Computed values

CCSD(T)//ωB97X-D3(BJ) run on electron-impact fragmentation of PCl4 gas into the cation PCl3⁺ and the atomic anion Cl⁻ (remark: not checked against measurements) finished: 0 K thermochemical limit for the reaction = 7.10 eV
ωB97M-V//ωB97X-D3(BJ) run on gas-phase ion-pair formation e⁻ + Hdmap → dmap⁺ (rearranged) + H⁻ + e⁻, parent molecule: 1-dimethylamino-2-propanol, dmap: 1-dimethylamino-2-propoxyl radical (remark: not checked against measurements) finished: 0 K thermochemical limit for the reaction = 8.44 eV
r2SCAN-D4//ωB97X-D3(BJ) run on the gas-phase dissociative electron attachment e⁻ + RuI2 → RuI + I⁻ (remark: not checked against measurements) finished: 0 K thermochemical limit for the reaction = -0.02 eV
r2SCAN-D4//ωB97X-D3(BJ) run on gas-phase dissociative electron attachment e⁻ + SiMe(SH) → SiMe⁻ + SH (remark: not checked against measurements) finished: 0 K thermochemical limit for the reaction = 2.75 eV
r2SCAN-D4//ωB97X-D3(BJ) run on the gas-phase dissociative electron attachment e⁻ + PhNO2 → C6H4NO2⁻ (SMILES O=[N+]([O-])c1[c]cccc1) + H, parent molecule: nitrobenzene (remark: not checked against measurements) finished: 0 K thermochemical limit for the reaction = 2.86 eV
r2SCAN-D4//ωB97X-D3(BJ) run on F-loss channel forming CHFI⁻ in DEA to gaseous CHF2I (remark: not checked against measurements) finished: 0 K thermochemical limit for the reaction = 3.42 eV
ωB97M-V//ωB97X-D3(BJ) run on the gas-phase dissociative electron attachment e⁻ + SbF → Sb + F⁻ (remark: not checked against measurements) finished: 0 K thermochemical limit for the reaction = 0.83 eV
B2GP-PLYP-D3(BJ)//ωB97X-D3(BJ) run on electron-impact fragmentation of SbS2 gas into the cation SbS⁺ and the atomic anion S⁻ (remark: not checked against measurements) finished: 0 K thermochemical limit for the reaction = 8.03 eV
PBE0-D3(BJ)//ωB97X-D3(BJ) run on reaction GeF(NH2)(g) + e⁻ → GeF⁺(g) + NH2⁻(g) + e⁻ (remark: not checked against measurements) finished: 0 K thermochemical limit for the reaction = 10.82 eV
B2GP-PLYP-D3(BJ)//ωB97X-D3(BJ) run on gas-phase dissociative electron attachment e⁻ + CHF2CHF → CHF=CHF + F⁻, parent molecule: 1,2,2-trifluoroethyl radical (remark: not checked against measurements) finished: 0 K thermochemical limit for the reaction = -0.98 eV
PBE0-D3(BJ)//ωB97X-D3(BJ) run on gas-phase dissociative ionization e⁻ + Ga(iPr)3 → Ga(iPr)2 + iPr⁺ + 2 e⁻ (remark: not checked against measurements) finished: 0 K thermochemical limit for the reaction = 9.98 eV
r2SCAN-D4//ωB97X-D3(BJ) run on gas-phase dissociative ionization e⁻ + BMe(PH3) → BMe⁺ + PH3 + 2 e⁻ (remark: not checked against measurements; a ground state's spin is unsure) finished: 0 K thermochemical limit for the reaction = 9.19 eV
PBE0-D3(BJ)//ωB97X-D3(BJ) run on electron-impact fragmentation of HO2 gas into the cation O2⁺ and the atomic anion H⁻, parent molecule: hydroperoxyl radical (remark: not checked against measurements) finished: 0 K thermochemical limit for the reaction = 13.73 eV
CCSD(T)//ωB97X-D3(BJ) run on the gas-phase ion-pair formation e⁻ + SbOF2 → SbOF⁺ + F⁻ + e⁻ (remark: not checked against measurements) finished: 0 K thermochemical limit for the reaction = 10.04 eV
ωB97M-V//ωB97X-D3(BJ) run on gas-phase dissociative ionization e⁻ + CrO2H(OiPr) → Cr(O)H(OiPr) + O⁺ + 2 e⁻ (remark: not checked against measurements; the double hybrid and the other functionals disagree) finished: 0 K thermochemical limit for the reaction = 18.09 eV
ωB97M-V//ωB97X-D3(BJ) run on gas-phase dissociative ionization e⁻ + Co(MeCp) → Co⁺ + MeCp + 2 e⁻ (remark: not checked against measurements; unsure, as CCSD(T) disagrees) finished: 0 K thermochemical limit for the reaction = 10.17 eV